transition-state theory on HSE06-D3(BJ)//r2SCAN+rVV10 run on amorphous SiO2 surface with an OH density of 4.1 nm⁻², TiCl4 adsorbed on a full inhibitor layer of acetic acid (bound by AcOH + OH* → C2H3O2* + H2O; 3.4 per nm²), less one molecule per cell,, 1.45 nm² cell (remark: not checked against measurements; one patch of a glass that a learned potential made; the slab has a lower form; with estimated vibrations) finished: activation energy for molecular desorption from the Arrhenius equation at 250 °C = 0.86 eV, log10 of the rate constant for non-dissociative desorption in s⁻¹ at 150 °C = 6.7, log10 of the rate constant for non-dissociative desorption in s⁻¹ at 250 °C = 8.7, log10 of the rate constant for non-dissociative desorption in s⁻¹ at 350 °C = 10.0